* α-cristobalite SiO2(101) with 4.9 single silanols per nm², reaction O-SiCl3* + N2H4 → O-SiCl2(NHNH2)* + HCl (co-reactant's ligand exchange; following O-H* + SiCl4 → O-SiCl3* + HCl; the grafted Si is bonded to one O of the surface), 1.63 nm² cell: transition-state theory on HSE06-D3(BJ)//r²SCAN+rVV10 with a ωB97M-V cluster correction (remark: r2SCAN+rVV10 missed its lab check on barriers; a lower path may exist; the products lie above the transition state) log10(r/s⁻¹) per free site from the gas at 1 Torr and 200 °C 2.5, log10(r/s⁻¹) per free site from the gas at 1 Torr and 300 °C 2.2, log10(r/s⁻¹) per free site from the gas at 1 Torr and 400 °C 2.0, log10 surface reaction rate constant (s⁻¹, from the adsorbed state, 100 °C) 2.4, log10 surface reaction rate constant (s⁻¹, from the adsorbed state, 200 °C) 4.4, log10 surface reaction rate constant (s⁻¹, from the adsorbed state, 300 °C) 5.7